Simulation summary

Within r2SCAN, TcAl₂ (space group Immm) is found to have a ρ_calc of 5.89 g/cm^3, an energy relative to competing phases of 67 meV/atom, an E_coh of 4.94 eV atom⁻¹ and a DOS(EF) of 0.57 per eV per atom.
AgCu₇Ga₈O₁₆ (space group P1) was studied in r2SCAN, where its ρ_calc equals 5.77 g/cm^3, its energy relative to competing phases equals 171 meV/atom and its E_coh equals 4.41 eV atom⁻¹.
Within r2SCAN, ScAgSn (space group P6̄2m) is found to have a ρ_calc of 7.05 g/cm^3, an energy relative to competing phases of 8 meV/atom, an E_coh of 3.88 eV atom⁻¹ and a DOS(EF) of 0.18 per eV per atom.
K₂RuONBr₅ (space group Pnma) was studied in r2SCAN+rVV10, where its ρ_calc equals 3.82 g/cm^3, its energy relative to competing phases equals 7 meV/atom and its E_coh equals 3.45 eV atom⁻¹.
Pd₈RuSe₁₅ (space group R3) was studied in r2SCAN+rVV10, where its ρ_calc equals 7.51 g/cm^3, its energy relative to competing phases equals 160 meV/atom, its E_coh equals 3.65 eV atom⁻¹ and its DOS(EF) equals 0.54 per eV per atom.
Within r2SCAN, Mg₈Rh₄B (space group Fd3̄m) is found to have a ρ_calc of 4.57 g/cm^3, an energy relative to competing phases of -20 meV/atom, an E_coh of 3.65 eV atom⁻¹ and a DOS(EF) of 0.41 per eV per atom.
Cu₈Ga₇WO₁₆ (space group P1) was studied in r2SCAN, where its ρ_calc equals 6.35 g/cm^3, its energy relative to competing phases equals 295 meV/atom, its E_coh equals 4.53 eV atom⁻¹ and its DOS(EF) equals 0.15 per eV per atom.
Within r2SCAN, CaPd₃Ga₂ (space group P6/mmm) is found to have a ρ_calc of 7.76 g/cm^3, an energy relative to competing phases of 11 meV/atom, an E_coh of 4.15 eV atom⁻¹ and a DOS(EF) of 0.21 per eV per atom.
ZnAs₂ (space group P4₃2₁2) was studied in r2SCAN, where its ρ_calc equals 5.11 g/cm^3, its energy relative to competing phases equals -87 meV/atom and its E_coh equals 2.62 eV atom⁻¹. Experimentally, ZnAs2 (orthorhombic) has a density of 5.08 g/cm³.
Within r2SCAN, Ag₂InGaTe₂Se₂ (space group C2) is found to have a ρ_calc of 5.76 g/cm^3, an energy relative to competing phases of 24 meV/atom and an E_coh of 3.00 eV atom⁻¹.
Hg₂BeTe₃ (space group Cmc2₁) was studied in r2SCAN+rVV10, where its ρ_calc equals 7.36 g/cm^3, its energy relative to competing phases equals 13 meV/atom and its E_coh equals 2.40 eV atom⁻¹.
MgCdGe₂As₄ (space group I4̄) was studied in r2SCAN+rVV10, where its ρ_calc equals 4.90 g/cm^3, its energy relative to competing phases equals 6 meV/atom and its E_coh equals 3.18 eV atom⁻¹.
Within r2SCAN, MnCo4Ge6 (space group I-42m) is found to have a ρ_calc of 7.61 g/cm^3, an energy relative to competing phases of 66 meV/atom, an E_coh of 4.20 eV atom⁻¹ and a DOS(EF) of 0.28 per eV per atom.
Within r2SCAN+rVV10, HgSn₄S₈ (space group R3̄m) is found to have a ρ_calc of 4.99 g/cm^3, an energy relative to competing phases of 54 meV/atom, an E_coh of 3.41 eV atom⁻¹ and a DOS(EF) of 0.24 per eV per atom.
Within r2SCAN, DyCu₄Hg (space group F4̄3m) is found to have a ρ_calc of 11.30 g/cm^3, an energy relative to competing phases of -36 meV/atom and a DOS(EF) of 0.45 per eV per atom.
Within r2SCAN+rVV10, AgZn₂InPo₄ (space group I4̄2m) is found to have a ρ_calc of 7.30 g/cm^3 and an E_coh of 2.56 eV atom⁻¹.
LaPd₅Sn₃ (space group Cmcm) was studied in r2SCAN, where its ρ_calc equals 9.05 g/cm^3, its energy relative to competing phases equals 84 meV/atom, its E_coh equals 4.44 eV atom⁻¹ and its DOS(EF) equals 0.45 per eV per atom.
Within r2SCAN, ScHf (space group Pmma) is found to have a ρ_calc of 8.01 g/cm^3, an energy relative to competing phases of 49 meV/atom, an E_coh of 5.15 eV atom⁻¹ and a DOS(EF) of 1.28 per eV per atom.
Within r2SCAN, KCuTe (space group P6₃/mmc) is found to have a ρ_calc of 4.45 g/cm^3, an energy relative to competing phases of -4 meV/atom and an E_coh of 3.04 eV atom⁻¹.
Within r2SCAN, Pd₁₅ReSe₃₂ (space group P1̄) is found to have a ρ_calc of 7.19 g/cm^3, an energy relative to competing phases of 57 meV/atom, an E_coh of 3.40 eV atom⁻¹ and a DOS(EF) of 0.18 per eV per atom.
CaAu2P4 (space group Fddd) was studied in r2SCAN, where its ρ_calc equals 6.13 g/cm^3, its energy relative to competing phases equals 75 meV/atom and its E_coh equals 3.65 eV atom⁻¹.
Zr₇Mo(P₂O₇)₈ (space group P1̄) was studied in PBE0, where its ρ_calc equals 2.95 g/cm^3 and its energy relative to competing phases equals 8 meV/atom.
Within r2SCAN, MgIn₂Se₂S₂ (space group R3̄m) is found to have a ρ_calc of 4.30 g/cm^3, an energy relative to competing phases of 1 meV/atom and an E_coh of 3.49 eV atom⁻¹.
Na₂NiP₂ (space group Cmcm) was studied in r2SCAN, where its ρ_calc equals 2.89 g/cm^3, its energy relative to competing phases equals 16 meV/atom and its E_coh equals 3.25 eV atom⁻¹.